aqueous conversion of [Ce(SO4)2(H2O)6]⁻ (tricapped trigonal prismatic, doublet, ligand bound by 3 sulfuryl O) to [Ce(SO4)2(H2O)5]⁻ (capped square antiprismatic, doublet, ligand bound by 4 sulfuryl O), balanced by liquid water; ligand, in any protonation state: sulfate
functional: PBE0-D3(BJ)/SMD//B3LYP-D4 with no outer waters
remark: not checked against measurements
change in standard Gibbs free energy at 25 °C: -5.0 kJ/mol